Computed values

Compound	Space group	System	Method	Remark	Result
the aqueous cleavage of the Si-O bond of Si(OSiH3)(OH)2-OH (a cluster model of SiO2) by water (helped by H3PO4)	-	3 further explicit waters, etchant at 1 mol/L, associative path	ωB97M-V/C-PCM//B3LYP-D4	this method missed its lab check	Gibbs energy barrier at 25 °C (largest rise from the reactants or any minimum reached first) 88.8 kJ/mol; log10 of the Eyring rate per bond in s⁻¹ (25 °C, 1 mol/L of etchant) -2.8
gas-phase ligand exchange GaF3 + Si(CH3)3(N(CH3)2) → Ga(N(CH3)2)F2 + SiF(CH3)3	-	-	r2SCAN-D4//ωB97X-D3(BJ)	not checked against measurements; the saddle lies below the separated products	activation enthalpy at 298 K (from separated reactants, singlet path) -79.5 kJ/mol
In-Zn-O in the amorphous phase (In:Zn at. ratio 2:1)	-	Zn atom (bonded to 5 O; 3.44 Å from the defect) at an O vacancy with one H 3.8 Å away (charge -1; as H on metal; the missing O was bonded to 3 In and 1 Zn; the metals nearest to the vacant site are Zn at 1.8 Å, In at 1.8 Å, In at 2.2 Å, Zn at 2.9 Å and In at 3.2 Å)	HSE06 on r2SCAN geometries	such values missed their lab check; a learned potential made the glass; it may ionize in a larger cell; metals trap two of the electrons, and in HSE06 such forms are almost never as stable as charge +1	quadrupole coupling C_Q of ⁶⁷Zn 14.7 MHz
atomic Cl adsorbate on Si-terminated tetragonal MoSi2(112) with a preadsorbed PF3 density of 4.0 per nm²	-	cell cross-section 1.24 nm^2	optB88-vdW//rev-vdW-DF2	the same calculation in rev-vdW-DF2 missed its lab check on clean surfaces; the surface itself rearranges; the layer rearranges into a lower form than its reference; an adsorbed state may be short-lived; the layer has a lower arrangement that the search missed; the search may have missed a lower arrangement of the layer	adsorption energy (negative if bound) -3.91 eV
reaction Co(tmeda)Cl2* → CoCl2* + tmeda* on Si-terminated CoSi2(111) precovered with 5.4 CH3 per nm²	-	1.49 nm² cell, tmeda: tetramethylethylenediamine	r2SCAN+rVV10//rev-vdW-DF2	the same calculation in rev-vdW-DF2 missed its lab check on clean surfaces' barriers; the surface itself rearranges; DFT didn't follow the whole path	activation barrier from the adsorbed reactant 0.80 eV; energy of the transition state less that on the clean surface, both relative to the gas 0.47 eV
monoclinic HfO2	-	Lu atom occupying a Hf lattice site adjacent to a Si atom occupying a Hf lattice site (Lu_Hf–Si_Hf), most stable geometry for each charge state	DFT-r2SCAN	not checked against measurements	relaxation volume (charge -1, Fermi level at the valence band top) 6.6 Å³; relaxation volume (charge -1, Fermi level at the conduction band bottom) 5.8 Å³; slope of the formation energy with tensile biaxial strain in the (001) plane (charge -1, Fermi level at the valence band top) -29 meV/%; slope of the formation energy with tensile strain under uniaxial stress along [100] (charge -1, Fermi level at the valence band top) -121 meV/%
zinc-blende GaAs	F-43m	Mg on Ga's site next to a vacancy of As, charge +1, spin 1/2, about C3v symmetry, nucleus: As with 4 Ga at 2.44 to 2.47 Å, 6.01 Å from the atom with the most spin, mean of 3 alike	DFT-HSE06	this charge is never the stable one; not fully relaxed; the isotropic part lacks core polarization; in a test radical the isotropic part was over 25% off the all-electron value	principal ⁷⁵As hyperfine value (smallest in size) 5.72 MHz; principal ⁷⁵As hyperfine value (middle in size) 5.87 MHz; principal ⁷⁵As hyperfine value (largest in size) 14.2 MHz
a single Ti adatom at a B step (with a triangular microfacet) of Ti(0001)	-	-	transition-state theory on r2SCAN+rVV10 with PBEsol's prefactor	this method missed its lab check on barriers; functionals disagree on its spin	rate per path of descending the step by a hop (25 °C) 1.7e-09 s⁻¹; rate per path of descending the step by a hop (100 °C) 3e-05 s⁻¹; rate per path of descending the step by a hop (250 °C) 2.1 s⁻¹; rate per path of descending the step by a hop (400 °C) 1000 s⁻¹
amorphous Ga-Zn oxide (Ga:Zn = 5:1)	-	O atom (bonded to 2 Ga and 1 Zn; 2.91 Å from the defect) at an O vacancy (charge 0; the missing O was bonded to 2 Ga and 1 Zn; nearest metals Ga at 1.6 Å, Ga at 1.7 Å, Zn at 2.6 Å, Ga at 3.0 Å and Ga at 3.3 Å)	LAK on r2SCAN geometries	such values missed their lab check; a learned potential made the glass	quadrupole coupling C_Q of ¹⁷O 5.66 MHz
ruthenium(0001) carrying a quarter monolayer of oxygen in hcp hollows, (2×2)	-	band of the antisymmetric deformation of CH3 bonded to N (mixed with the umbrella of CH3 bonded to N; the higher in wavenumber of 2 such; 16 modes per cell) at the reacting site after the step Hf(NMe2)4 → Hf(NMe2)3* + NMe2*, supercell cross-section 1.0 nm²	r2SCAN+rVV10	not checked against measurements; the product may have lower forms	infrared intensity (per cell, field normal to the surface) 12 km/mol
ordered Hf0.5Zr0.5O2	No. 7	F atom occupying an O lattice site adjacent to a Ti atom occupying a Hf lattice site (F_O–Ti_Hf), polar orthorhombic phase, Hf and Zr in alternate (001) planes, charge +2, spin 1/2, on the O site with 1 Hf and 2 Zr at a mean 2.11 Å, about C1 symmetry, nucleus: Zr with 7 O at 2.02 to 2.36 Å, 2.36 Å from the atom with the most spin	r2SCAN on HSE06 geometries	-	net spin on the atom (in its Voronoi cell) -0.004 electrons
bare Ir(111) slab	-	C atom (bonded to H and 2 C, and to Ir of the surface; C-C 1.48 to 1.51 Å, C-surface Ir 2.10 Å; one of 2 alike) of intact adsorbed (1,3-cyclohexadiene)(methylcyclopentadienyl)iridium, coverage 0.98 × 10¹⁴ cm⁻²	PBEsol ΔSCF on r2SCAN+rVV10 geometries	its lab check passed, but had no case like this; partly dissociated, with a bond stretched by over 18%	core-level C 1s binding energy (from the Fermi level, calibrated to one measured line) 283.76 eV
α-quartz SiO2(10-10) surface with 7.6 vicinal Si-OH groups per nm²	-	etch step (*O)2SiF2 + Cl2(g) → (*O)SiClF2 + *OCl (Cl2 breaking the Si-O back bond; once the site has reacted with 1 HF), supercell cross-section 1.31 nm²	r2SCAN+rVV10	-	Si-Cl distance at the transition state (a bond that the reaction forms) 2.70 Å; O-Cl distance at the transition state (a bond that the reaction forms) 1.90 Å; Cl-Cl distance at the transition state (a bond that the reaction breaks) 2.31 Å; Si-O distance at the transition state (a bond that the reaction breaks) 3.06 Å
amorphous Si2N2O with 1.7 NH2, 3.4 OH and 3.4 NH per nm²	-	etch step (*O)SiF3 + HF(g) + HF(g) → *OH + HF(g) + SiF4(g) (HF breaking the last Si-O back bond, with a second HF as the proton's relay; once the site has reacted with 2 HF; the site also has a dative bond to *NH2), at the Si that starts bonded to F at 1.64, F at 1.64, F at 1.67, N at 1.75 and O at 1.77 Å, whose 1.77 Å bond breaks, 1.18 nm² cell	HSE06-D3(BJ)//r2SCAN+rVV10	one patch of a glass that a learned potential made; one site of one small amorphous model; the reference surface relaxed to a lower form; the surface is metastable, as it has a lower form	theoretical gap of the thin slab with its surface states (before the step) 5.27 eV; highest occupied level of the slab (before the step, relative to vacuum) -6.76 eV; lowest unoccupied level of the slab (before the step, relative to vacuum) -1.49 eV
CdTe	-	In atom occupying a Cd lattice site adjacent to a Cd vacancy (In_Cd–V_Cd), charge -1, atom: Te with 3 Cd at 2.78 to 2.79 Å, 2.6 Å from the defect	PBEsol ΔSCF on r2SCAN geometries	such values missed their lab check, which had only other elements	core-level Te 3d binding-energy shift (relative to the perfect crystal) -0.68 eV
bare Mo(110)	-	C atom (in C14H20HfO; bonded to 3 C, and to Mo of the surface) of reacted Hf(MeCp)2Me(OMe) (rearranged), coverage 0.65 per nm²	r2SCAN ΔSCF on r2SCAN+rVV10 geometries	its lab check passed, but had no case like this; other products may be lower	core-level C 1s binding energy (from the Fermi level, calibrated to one measured line) 283.94 eV
hydroxylated α-Al2O3(0001), with 15.3 bridging OH per nm²	-	Al atom (in C4H10AlO4; bonded to 2 O, and to 3 O of the surface) of the adsorbed product of the step O-AlMe(OiPr)* + O3 → O-Al(OiPr)(OOOMe)* (earlier: AlMe2(OiPr) monomer binds at O-H and loses Me as CH4), coverage 0.73 per nm²	PBEsol ΔSCF on r2SCAN+rVV10 geometries	its lab check passed, but had no case like this; its calibration, in a metal, may not carry over; the product may have lower forms	core-level Al 2p3/2 binding energy (from the vacuum level of the adsorbate-free surface, calibrated to one measured line) 77.64 eV
ZnO	-	Ir atom occupying a Zn lattice site (Ir_Zn), total magnetization (μB): 1 for q = +2, 2 for q = +1	DD-r2SCAN	-	transition level above valence band (+2/+1) 1.80 eV; transition level below conduction band (+2/+1) 1.55 eV
shorted FeCAP made of (001)-oriented Pca21 ZrO2 and (111)-oriented, titanium-terminated TiN electrodes	-	8 cation planes thick, rock-salt TiN strained to fit the film, abrupt single-domain model, polarization counted from cubic fluorite, with 1/2 O removed and 1/2 F added for each outermost cation at its top interface, polarized away from the top interface, planes counted from the interface that the polarization points away from	r2SCAN+rVV10	not checked against measurements	density of states at the Fermi level in cation plane 1 0.23 per eV per cation; density of states at the Fermi level in cation plane 2 0.021 per eV per cation; density of states at the Fermi level in cation plane 3 0.0024 per eV per cation; density of states at the Fermi level in cation plane 4 0.0018 per eV per cation; density of states at the Fermi level in cation plane 5 0.0065 per eV per cation; density of states at the Fermi level in cation plane 6 0.065 per eV per cation
SiO2 on the basal planes of 4H-SiC	-	Si atom (bonded to 3 C at 1.87 to 1.98 Å; 1.9 Å from the defect's centre; 3.1 Å into the 4H-SiC from the interface at the Si face (0001) of 4H-SiC) at a C vacancy (charge 0; 1.3 Å into the 4H-SiC from the interface at the Si face (0001) of 4H-SiC) in a stack	r2SCAN ΔSCF on HSE06 geometries	atoms' shifts narrowly missed their lab check; one small model of the interface; atoms move off their sites; the frozen core made Si's shifts 12% too large in test molecules	core-level Si 2p binding-energy shift (relative to the same atom without the defect) -0.63 eV
amorphous In-Zn oxide (In:Zn = 1:3)	-	O atom (bonded to 4 Zn; 2.66 Å from the defect) at an O vacancy with one H 2.5 Å away (charge -1; as H on metal; the missing O was bonded to 1 In and 3 Zn; the metals nearest to the vacant site are Zn at 1.5 Å, Zn at 1.7 Å, In at 2.1 Å, Zn at 2.1 Å and Zn at 3.1 Å)	HSE06 on r2SCAN geometries	such values missed their lab check; a learned potential made the glass; it may ionize in a larger cell; metals trap two of the electrons, and in HSE06 such forms are almost never as stable as charge +1	quadrupole coupling C_Q of ¹⁷O -1.24 MHz
a 4-atom Bi cluster on bare ZrN(100)	-	lowest heaped or upright form	r2SCAN+rVV10	the program warned about an electronic state	shortest Bi-Bi distance within the cluster 3.00 Å; shortest distance to a surface N atom 2.84 Å; net Bader charge on the cluster -1.62 e; net Hirshfeld spin moment on the cluster 0.0 μB; adhesion energy against the free cluster frozen in this shape (positive if bound) 5.88 eV
an Al vacancy near the interface of pseudomorphic Al0.5Ga0.5N on GaN(0001)	-	6.0 Å into the Al0.5Ga0.5N from interface 2, the N face, (000-1), of GaN against Al0.5Ga0.5N, at a site bonded to 4 N	DFT-HSE06	one site in one model; one charge is only metastable; the defect moves or rebonds away from this site; not converged with the cell's size; this method missed its lab check	transition level above valence band of GaN (+4/+3) -0.15 eV; transition level below conduction band of GaN (+4/+3) 3.36 eV; transition level above valence band of Al0.5Ga0.5N (+4/+3) 0.32 eV; transition level below conduction band of Al0.5Ga0.5N (+4/+3) 3.83 eV
adsorbate-free Al(111) surface	-	ordered monolayer of the alkyne C10H18 (R-C≡CH → RCC* + ½ H2, R = octyl), 4.15 molecules/nm², 2 per cell	r2SCAN+rVV10 on rev-vdW-DF2 geometries	not checked against measurements; a thicker slab binds a little more weakly	reaction energy per molecule (from the uncoated surface and the gas, negative if favourable) -1.10 eV
GaP	-	antisite P on the Ga sublattice (P_Ga), total magnetization (μB): 0 for q = 0, 1 for q = -1	DFT-r2SCAN	other motions may carry the capture; such barriers missed their lab check, and real ones can be far lower	Marcus capture barrier (hole capture at charge -1) 1.71 eV
clean m-ZrO2(-111)	-	F atom (bonded to N; one of 3 alike) of intact adsorbed NF3, coverage 0.75 × 10¹⁴ cm⁻²	r2SCAN ΔSCF on r2SCAN+rVV10 geometries	not checked against measurements; at best metastable, as a reacted form is lower	initial-state part of the F 1s shift (relative to F bonded to N in gaseous NF3) 0.94 eV
reaction AlH(CH3)2* → Al(CH3)2* + H* on Al-terminated γ-TiAl(110) precovered with 7.3 Br per nm²	-	cell cross-section 1.37 nm^2	r2SCAN+rVV10//rev-vdW-DF2	the same calculation in rev-vdW-DF2 missed its lab check on clean surfaces' barriers; the layer has a lower arrangement that the search missed; the barrier may be too high, as the path starts above the reactants' lowest state; the saddle has no imaginary mode on a rigid slab; the surface itself rearranges; may include a further rebuilding of the surface; the slab's lower magnetic state isn't used; it binds differently on the clean surface	energy of the transition state less that on the clean surface, both relative to the gas 1.04 eV
substitutional Nb on the Ru site in amorphous Ru37Ta37N26	-	averaged over sites	DFT-r2SCAN	not checked against measurements; a learned potential made the glass; only 2 sites gave a value	substitution energy (against bulk Nb and bulk Ru) 0.03 eV
the gas-phase oxidative addition Pt(CH2CHCH2)2 + CH4 → PtH(CH2CHCH2)2(CH3)	-	-	PW6B95-D3(BJ)//ωB97X-D3(BJ)	the same calculation in ωB97M-V missed its lab check on activation energies	activation enthalpy at 298 K (from separated reactants, singlet path) 191.1 kJ/mol
the reaction SiF2N(CH3)2* → SiFN(CH3)2* + F* on Ni/Si-terminated NiSi(010) (axes b < a < c)	-	-	rev-vdW-DF2	-	Si-F distance in the transition state (breaking bond) 2.34 Å; magnitude of the transition state's imaginary frequency (rigid slab) 93 cm-1; net Bader charge on the adsorbate in the transition state -0.77 e; zero-point correction to the forward barrier -0.03 eV
ZrC	No. 225	interstitial O (O_i), most stable configuration, O on the site of a displaced C atom, 6 Zr and 1 C neighboring O, host C left off lattice positions, relative to O2 gas	RPBE on rescaled r2SCAN geometries	not checked against measurements	solution energy (without zero-point energy) -0.72 eV; solution energy (with zero-point energy from r2SCAN) -0.71 eV
zb-Zn0.67Mg0.33O with 4.17% Se on the anion sublattice	-	unstressed, disorder represented by a single Zn32Mg16O46Se2 quasirandom cell	r2SCAN+rVV10	-	mean Bader charge of Zn 1.24 e; mean Bader charge of Mg 1.73 e; mean Bader charge of O -1.42 e; mean Bader charge of Se -0.89 e